1. reaction AlH3(N(CH3)3)* → AlH2(N(CH3)3)* + H* on Al/Co-terminated CoAl(110) precovered with 6.6 CO per nm², cell cross-section 0.91 nm^2: rev-vdW-DF2 (remark: this method missed its lab check on clean surfaces' barriers; the saddle has no imaginary mode on a rigid slab) activation barrier from the adsorbed reactant 0.96 eV, energy of the transition state relative to the gas-phase reactant -2.01 eV, energy of the transition state less that on the clean surface, both relative to the gas 1.39 eV
2. the reaction MoOF4* → MoOF3* + F* on Mo(110) precovered with 10.7 O per nm², 1.12 nm² cell: rev-vdW-DF2 (remark: this method missed its lab check on clean surfaces' barriers; the layer rearranges into a higher form than its reference, and a lower one may exist; an adsorbed state may be short-lived; the layer has a lower arrangement that the search missed) activation barrier from the adsorbed reactant 0.38 eV
3. WO2Cl2* → WO2Cl* + Cl* on I-precovered, Si-terminated tetragonal WSi2(112) (5.6 I/nm²), cell cross-section 1.24 nm^2: optB88-vdW//rev-vdW-DF2 (remark: the same calculation in rev-vdW-DF2 missed its lab check on clean surfaces' barriers; the surface itself rearranges; the layer rearranges into a lower form than its reference; an adsorbed state may be short-lived; the saddle has no imaginary mode on a rigid slab; counts from the reactant's rearranged layer; the top may be too high, as its layer is in a higher form than the reactant's; may include a further rebuilding of the surface) activation barrier from the adsorbed reactant 0.52 eV
4. reaction Me-amd* → CH3NC(CH3)NCH2* + H* on Al/Cu-terminated η2-CuAl(001) (axes b < c < a), Me-amd: N,N'-dimethylacetamidinate: RPBE//rev-vdW-DF2 activation barrier from the adsorbed reactant 1.86 eV
5. surface reaction cyclo[C(CO)CHCHCHCH](ads) → cyclo[C(CO)CCHCHCH](ads) + H(ads) on Pt(111): optB88-vdW//rev-vdW-DF2 (remark: the same calculation in rev-vdW-DF2 missed its lab check) activation barrier from the adsorbed reactant 1.34 eV, energy of the transition state relative to the gas-phase reactant -1.67 eV
6. reaction Ru(C6H6)(chd)* → Ru(cyclo[CCHCHCHCHCH])(chd)* + H* on Al-terminated RuAl(100) precovered with 22.3 Ru per nm², 1.61 nm² cell, chd: 1,3-cyclohexadiene: RPBE//rev-vdW-DF2 (remark: the surface itself rearranges; an adsorbate's ring lies on the surface, and has nearly left its metal; it may split as it lands; the barrier may be far too high, as the path may not begin at the reactant's lowest pose; the program warned about an electronic state; the search may have missed a lower arrangement of the layer; a lower path, on which other bonds change too, may exist; the barrier may be too low, as DFT didn't follow the whole path) activation barrier from the adsorbed reactant 1.36 eV
7. reaction Al(N(CH3)2)(Cp)* → Al(N(CH3)2)* + (Cp)* on Al/Cu-terminated θ-CuAl2(101): RPBE//rev-vdW-DF2 activation barrier from the adsorbed reactant 0.56 eV
8. the reaction SiCl2CH3* → CH3* + SiCl2* on Si/Ti-terminated C54-TiSi2(131) (axes a < b < c): rev-vdW-DF2 (remark: this method missed its lab check) activation barrier from the adsorbed reactant 1.72 eV